Q: What does PET-OMat-S (machine-learned potential) give for a neutral Co interstitial in Co3Te4 (space group R-3m) (28-atom cell, Co-rich) (remark: doubtful: it includes the strain energy of another functional's geometry)?
A: The formation energy is 0.42 eV.

Task: estimate the v2-sregTM result for a neutral Cu interstitial in Al5P2Sb3 (space group I-4m2) (50-atom cell).
Answer: computed widest band gap in the vicinity of the Fermi level 0.856 eV and computed E_LUMO − E_HOMO 0.000 eV

Q: What does PET-OMat-S (machine-learned potential) give for Zr4CoAg (space group P4/mmm)?
A: The polycrystalline shear modulus in the Voigt-Reuss-Hill approximation is 37.06 GPa, the modulus of elasticity (Hill average) is 99.10 GPa, the c11 is 167.6 GPa, the c12 is 63.92 GPa, the c13 is 79.39 GPa and the c33 is 133.1 GPa.

Q: What does LDA give for a neutral calcium-on-lithium antisite in LiCaAs (space group P4/nmm, no. 129) (24-atom cell, chemical potentials of the pure elements) (remark: doubtful: it includes the strain energy of another functional's geometry)?
A: The formation energy is 1.13 eV.

Task: estimate the PBEsol result for the (010) facet of Cd₄S₃Se (space group C2/m, no. 12) (7.7 Å slab).
Answer: surface energy per unit area 0.62 J m⁻²

Task: estimate the HSE06 result for a neutral vacant gallium site in V₅Ga₂Si (space group Fmmm, no. 69) (32-atom cell, chemical potentials of the pure elements) (remark: doubtful: it includes the strain energy of another functional's geometry).
Answer: formation energy 2.02 eV

Task: estimate the mBEEF result for the (100) facet of CeAu₄Zn₂ (space group I4/mmm, no. 139) (3.5 Å slab).
Answer: DOS within ~0.2 eV of EF 0.760 states/eV per atom, spin polarization near the Fermi level 60.09 % and maximum site-projected spin moment 1.224 μ_B

Task: estimate the PBEsol result for AgCd₂AlTe₄ (space group I4̄2m, no. 121).
Answer: ΔHf -0.34 eV per atom

Q: What does PBEsol give for AgBC₄P₄ (space group P4̄3m, no. 215)?
A: The ΔHf is 1.09 eV per atom.

Q: What does HSE06 give for the (010) surface of SrS2 (space group C2/c) (11.2 Å film)?
A: The surface energy per unit area is 0.72 J m⁻².

Q: What does PET-OMat-S (machine-learned potential) give for neutral interstitial hydrogen in Mo₂V₂Se₇Te (space group Cm, no. 8) (24-atom cell, chemical potentials of the pure elements) (remark: doubtful: it includes the strain energy of another functional's geometry)?
A: The formation energy is -0.13 eV.

Task: estimate the PBEsol result for a scandium substitutional on tantalum (site 2 of 3) in TiTa₅Al₂C₄ (space group P3̄m1, no. 164) (1 of 20 replaced).
Answer: DOS within ~0.4 eV of EF 0.289 states/eV per atom

Task: estimate the SevenNet-l3i5 (machine-learned potential) result for CaPtSi (space group P2₁3, no. 198).
Answer: V/N 21.7 Å^3/atom

Task: estimate the PBEsol result for Ti₂V₂C₃N (space group R3̄m, no. 166).
Answer: ΔHf -1.00 eV per atom

Q: What does r2SCAN give for the (112̄0) facet of Co₃PdNi₂ (space group P3m1, no. 156) (5.1 Å slab)?
A: The net spin moment is 1.31 Bohr magnetons per atom.

Task: estimate the PBEsol result for a neutral vacant selenium site (site 1 of 3) in Hf₂Sn₂S₅Se₃ (space group Pm, no. 6) (24-atom cell, chemical potentials of the pure elements) (remark: doubtful: it includes the strain energy of another functional's geometry).
Answer: formation energy 1.19 eV